Computed values

## AlLiGeS4 (I-4)
r2SCAN results
electron density-of-states effective mass: 0.78 m_0
effective density of states at the conduction band edge at room temperature: 1.7e+19 cm⁻³
CB1–CB2 separation: 1.05 eV
hole effective mass mh*: 2.7 m_0
hole DOS mass mdh: 8.8 m_0
effective density of states in the valence band at room temperature: 6.6e+20 cm⁻³

## Ti3ZnB4 (Pmmm)
r2SCAN results
ε2^inter(0.5 eV): 37
ε2^inter(0.75 eV): 45
ε2^inter(1 eV): 32
ε2^inter(1.25 eV): 28
ε2^inter(1.5 eV): 26
ε2^inter(2 eV): 22